Calculated properties

When W4S3Se5 [P3m1] (-2% biaxial strain in the (0001) plane) is calculated with GFN1-xTB (tight binding), the electron effective mass is 0.59 electron masses.
When PtNi3Al4 [R3, rhombohedral] (under 3 GPa) is calculated with DFT-PBEsol, the density of states within about 0.2 eV of the Fermi level is 0.248 states/eV per atom.
We ran DFT-PBEsol on Hg2MgZnS4 [P3m1, trigonal] (20% unlike-species pairs, P3m1 ordering) and found that its calculated band gap is 0.41 eV.
When CaCu5-type LaCu5 is calculated with DFT-PBEsol, the formation energy is -0.14 eV per atom. When LaCu5 (P6/mmm) is measured, the formation enthalpy is -75.7 kJ/mol (298 K).